| Formula | Functional | Interfacial separation [angstrom] |
|---|---|---|
| baddeleyite-type HfO₂(001)–Ru(0001) interface | r²SCAN+rVV10 | 1.76 |
| BaO-terminated BaTiO₃(001)–Fe(110) interface | r²SCAN+rVV10 | 2.41 |
| tetragonal zirconia-type ZrO₂(001)–TiAl(101) interface | r²SCAN+rVV10 | 1.30 |
| MgTiO₃(0001)–Pb(111) interface | r²SCAN+rVV10 | 2.42 |
| polar orthorhombic hafnia-type ZrO₂(100)–Pd(111) interface | r²SCAN+rVV10 | 1.73 |
| Ti(0001) on SrHfO3(001) (orthorhombic perovskite structure) | r²SCAN+rVV10 | 1.16 |
| Al-terminated Ti₂AlN(0001)–La(111) interface | r²SCAN+rVV10 | 2.67 |
| Mg-terminated KMgF₃(001)–Fe(110) interface | r²SCAN+rVV10 | 2.50 |
| CuPd(110) on SnO2(100) (rutile structure) | r²SCAN+rVV10 | 1.56 |
| Cd(0001) on Si3N4(0001) (β-silicon nitride structure) | r²SCAN+rVV10 | 2.50 |
| LaInO₃(100)–Ir(001) interface | r²SCAN+rVV10 | 1.54 |
| RuO₂(110)–Mo(110) interface | r²SCAN+rVV10 | 1.24 |
| rutile-type SiO₂(110)–TiN(001) interface | r²SCAN+rVV10 | 2.19 |
| graphite-type C(0001)–Pb(001) interface | r²SCAN+rVV10 | 3.61 |
| MgTiO₃(0001)–Cu(001) interface | r²SCAN+rVV10 | 2.10 |
| rock salt-type TaN(110)–Ru(0001) interface | r²SCAN+rVV10 | 2.04 |
| Sc₂O₃(110)–Fe(110) interface | r²SCAN+rVV10 | 1.78 |
| Ag(001) on YOF(0001) (rhombohedral oxyfluoride structure) | r²SCAN+rVV10 | 2.59 |
| ZnGa₂O₄(001)–Ir(111) interface | r²SCAN+rVV10 | 1.90 |
| LaGaO₃(010)–Au(111) interface | r²SCAN+rVV10 | 2.09 |
| tetragonal zirconia-type HfO₂(001)–Ni(111) interface | r²SCAN+rVV10 | 1.67 |
| ZnO(10−10)–Ag(001) interface | r²SCAN+rVV10 | 2.11 |
| CaZrO₃(001)–Ni(111) interface | r²SCAN+rVV10 | 1.72 |
| LaScO₃(010)–Ag(111) interface | r²SCAN+rVV10 | 2.09 |
| ZnO(11−20)–Co(0001) interface | r²SCAN+rVV10 | 1.69 |
| LaPO₄(010)–TiN(001) interface | r²SCAN+rVV10 | 2.05 |
| SrMoO₄(112)–Co(0001) interface | r²SCAN+rVV10 | 1.39 |
| WB(110)–Pd(001) interface | r²SCAN+rVV10 | 1.78 |
| Au(001) on Li3PO4(010) (lithiophosphate structure) | r²SCAN+rVV10 | 2.61 |
| MgWO₄(010)–Ag(001) interface | r²SCAN+rVV10 | 2.42 |
| polar orthorhombic hafnia-type ZrO₂(110)–Ta(110) interface | r²SCAN+rVV10 | 1.43 |
| ScB₂(10−11)–Ir(111) interface | r²SCAN+rVV10 | 1.79 |